AsGa₃InP₃ [P3m1, trigonal], neutral P-on-As antisite, 32-atom host supercell | HSE06@PBE | computed largest Eg near the Fermi energy: 1.354 eV | computed occupied-unoccupied gap: 1.354 eV
Sc2InGaO6 [P-3m1], (10-10) surface, 8.7 Å film | PBEsol | electron affinity (EA): 3.89 eV
Al₃In₃N₈Y₂ [R3̄m, rhombohedral] | TPSS | reciprocal of the direction-averaged inverse hole effective mass: 0.737 m_0
Hf₂N₄TiZr [C2/m, monoclinic] | PET-OMat-S (machine-learned potential) | ΔEf: -1.79 eV/atom
Al₉Ta₂Ti [Fmmm, orthorhombic] | r²SCAN | average DOS within approximately ±0.4 eV of the Fermi level: 0.252 states/eV per atom
CdHgSeTe [R3m, rhombohedral], (112̄0) surface, t_film = 8.9 Å | HSE06 | computed band gap: 1.55 eV
Janus SSeSn, two-dimensional structure, thickness of 2 layers | r2SCAN+D3(BJ) (remark: doubtful) | ionization energy: 6.17 eV
beta-Cu₂O₇P₂, (110) surface, t_film = 10.4 Å | r²SCAN | highest spin moment of any atom: 0.729 Bohr magnetons